* SrMgZn2Al2 (P-3m1): PBEsol+D3(BJ) volume 20.0 Å³ per atom
* ScIrSn (F-43m, no. 216): HSE06 volume 21.1 Å³ per atom
* Na6OTe2 (Fm-3m, no. 225): HSE06 volume 25.0 Å³ per atom
* V4Ni (C2/m, no. 12), +3% (001) biaxial strain: MEAM (force field) volume 13.4 Å³ per atom
* BeZn2S2Se (P3m1): PBEsol volume 18.5 Å³ per atom
* K2YCoO4 (Pm, no. 6): HSE06 volume 15.0 Å³ per atom
* MgNbAl4 (F-43m, no. 216): TM volume 16.5 Å³ per atom
* Co6ZnGaGe4 (P6/mmm, no. 191): PET-OMat-S (machine-learned potential) volume 14.0 Å³ per atom
* InSc3Ag2 (P4/mmm, no. 123): OFR2 volume 20.3 Å³ per atom
* LaYH4 (P4/mmm), 1 + 1 superlattice: HISS volume 13.3 Å³ per atom
* PbHg3S2Te2 (Amm2, no. 38): LDA volume 29.2 Å³ per atom
* V2IrC (R-3m, no. 166): r2SCAN volume 11.4 Å³ per atom
* TaNi3Al2 (P4/mmm, no. 123): SevenNet-0 (machine-learned potential) volume 12.8 Å³ per atom
* PtCoO2 (R-3m), +1.5% biaxial strain in the (10-10) plane: HSE06 volume 10.3 Å³ per atom
* TaNb5S6 (P-31m, no. 162): PET-OMat-S (machine-learned potential) volume 15.6 Å³ per atom
* Al4InNPAs3 (Cm, no. 8): r2SCAN volume 20.5 Å³ per atom